Computed values

hexagonal InNb₄SiC₂ (P6̄m2, #187), point defect V(In)⁰, 32-atom cell | HSE06 hybrid DFT | density of states within about 0.4 eV of the Fermi level: 0.366 states/eV per atom
tetragonal RuPrSi (P4/nmm, #129), point defect Zr(Pr), 1 in 8 | GGA-PBEsol | lattice constant a: 4.141 Å | lattice constant c: 6.658 Å | mean distance from the doped site to its 10 nearest neighbours: 2.985 Å | change in volume per atom: -1.881 %
tetragonal La₄Sb₃Bi (I4/mmm, #139) | r2SCAN+SOC | density of states within about 0.4 eV of the Fermi level: 0.149 states/eV per atom
tetragonal Cu₄Y (I4/mmm, #139), (0 0 1) face, 4.4 Å film | HSE06 hybrid DFT | work function: 3.15 eV
orthorhombic ZnPdBaSb₂ (Cmme, #67), point defect P(Sb) (4-fold site), 1 in 12 | HSE06 hybrid DFT | density of states within about 0.4 eV of the Fermi level: 0.228 states/eV per atom
iodide of Millon's base (Hg₂NI) | GGA-PBEsol | formation energy: 0.15 eV/atom
AgAlS2 (P3m1), Sn substituting for S (4-fold site), 1 in 18 | GGA-PBEsol (remark: doubtful) | substitution energy: 3.73 eV
monoclinic GaYI₄ (C2/m, #12) | rVV10 | lattice constant a: 15.53 Å | lattice constant b: 4.440 Å | lattice constant c: 8.057 Å | density: 4.584 g/cm³ | mean distance to the nearest neighbour: 3.073 Å | mean distance from I to its 3 nearest neighbours: 3.168 Å
orthorhombic BiCu (Pmma, #51) | rVV10 | density of states within about 0.2 eV of the Fermi level: 0.363 states/eV per atom
tetragonal Co₈Ti (I4/mmm, #139), point defect Ti(Co)⁰ (next to 10 Co and 2 Ti), 27-atom cell | GGA-PBEsol | density of states within about 0.4 eV of the Fermi level: 1.117 states/eV per atom | spin polarisation near the Fermi level: -47.06 % | net spin moment of the cell: 27.21 μB | largest spin moment on one atom: 1.478 μB
monoclinic VNb₈ (C2/m, #12) | GGA-PBEsol | density of states within about 0.4 eV of the Fermi level: 1.393 states/eV per atom
monoclinic GeSi₅ (P2/c, #13) | HSE06 hybrid DFT | volume: 20.5 Å³/atom
Bi₇La₃, (010)-cut slab, about 13 Å thick, with Sn for the outermost Bi | r2SCAN meta-GGA (remark: doubtful) | density of states within about 0.2 eV of the Fermi level: 0.665 states/eV per atom
IrFeB, (100)-cut slab, about 8 Å thick (on the ordered crystal's own axes) | HSE06 hybrid DFT | net magnetic moment: 1.00 μB/atom
La4AgAl (P4/mmm), (110) surface, 5.4 Å film | HSE06 hybrid DFT | calculated band gap: 0.00 eV
CaLa2Pd (Pnma), (001) surface, 9.6 Å film | HSE06 hybrid DFT | calculated band gap: 0.00 eV
hexagonal Pt₅Co (P6̄2m, #189) | r2SCAN meta-GGA | largest spin moment on one atom: 2.377 μB
triclinic BiCuBaSe₃ (P1̄, #2), point defect Co(Cu), 1 in 6 | r2SCAN meta-GGA | substitution energy: 0.63 eV
BaAu4Bi (F-43m), Sr substituting for Ba, 12.5% Sr | r2SCAN+D3(BJ)-ATM | density of states within about 0.4 eV of the Fermi level: 0.284 states/eV per atom
orthorhombic Sn₂Ca₃O₇ (Cmc2₁, #36) | HSE06 hybrid DFT | lattice constant a: 19.68 Å | lattice constant b: 5.568 Å | lattice constant c: 5.722 Å
tetragonal InNi₂Np₂ (P4/mbm, #127) | vdW-DF2 (remark: not the ground state) | density of states within about 0.2 eV of the Fermi level: 1.833 states/eV per atom | spin polarisation near the Fermi level: 61.54 % | largest spin moment on one atom: 3.459 μB
tetragonal Pb₂ClF₅ (I4mm, #107) | PET-MAD-S 1.6 (machine-learned potential) | volume: 24.7 Å³/atom
hexagonal PtNi₃ (P6₃/mmc, #194) | r2SCAN+rVV10 (remark: doubtful: it includes the strain energy of another functional's geometry) | formation energy: -0.06 eV/atom
AlPtCa, (100)-cut slab, about 7 Å thick, with Sn for the outermost Al | GGA-PBEsol | mean distance to the nearest neighbour: 2.612 Å | height between the outermost atoms: 7.371 Å | distance from a replaced site to the nearest atom of the rest of the film: 2.585 Å